{"formula": "low-density amorphous InGaZnO4 (5.53 g/cm³)", "case": "O atom (neighbours Ga at 1.82 Å (which has 4 O), Zn at 1.96 Å (4 O), In at 2.05 Å (5 O); 3.49 Å from the defect) at an O vacancy holding one H (charge +1; as H on metal; the missing O was bonded to 1 Ga and 2 Zn; nearest metals Ga at 1.7 Å, Zn at 1.8 Å, Zn at 2.4 Å, Zn at 3.3 Å and Zn at 3.4 Å)", "xc": "HSE06 ΔSCF on r2SCAN geometries", "remark": "not checked against measurements; a learned potential made the glass; without the cell's charged background, about 0.2 eV higher per unit of positive charge", "core-level O 1s binding-energy shift (relative to its element's mean in the defect-free film) [eV]": 0.00}